DFT results

Formula, Space group, Theory, Direction-averaged plasma frequency [eV]
TaTiTe₄, "P-3m1, #164", "r²SCAN+rVV10, from the Fermi surface", 3.30